Calculated properties

[RPBE] Se diffusion along the coincidence interface of Rh(111) with Al-terminated α-Al2O3(0001), matched at 3:1 surface cells, rotated by 30°, Al2O3 strained by -2.2% and -2.2% (remark: the same calculation in r2SCAN missed its lab check; an idealized interface; the cell's two interfaces act on each other across the thin layer): E_segr vs the solute in its ground-state site in bulk Rh (<0 = bound) = -0.93 eV
[r²SCAN+rVV10] gadolinium-doped ZrO2 in the polar Pca2_1 phase, Gd on 12.5% of cation sites with compensating V_O on 3.12% of O sites, coherent with the (001) plane of the polar phase at +2% biaxial strain, in its own most stable orientation, one SQS supercell (Zr28Gd4O62): ECN(Gd) = 6.9, average bond distance of Gd to its bonded neighbors = 2.345 Å, ECN(Zr) = 6.4, average bond distance of Zr to its bonded neighbors = 2.143 Å, ECN(O) = 3.3, average bond distance of O to its bonded neighbors = 2.157 Å